| Compound | Symmetry | Case | Method | S (n-type, 10²¹ cm⁻³, 900 K, 1/τ ∝ DOS) [μV/K] |
|---|---|---|---|---|
| SnGeO3 | R-3 | temperature: 900, bands: hse06, doping: 21 | Boltzmann transport with scattering in proportion to the density of states (r²SCAN's bands fitted to HSE06's, with spin-orbit coupling) | -131 |